Simulation summary

With r2SCAN+rVV10, we obtain for the (1 0 0) CuHgIO6 surface (C2/m) an ionization potential of 7.83 eV.
Calculations on the (0 0 1) AlOF surface (Pmmn) with r2SCAN+D4 yield an ionization potential of 8.25 eV.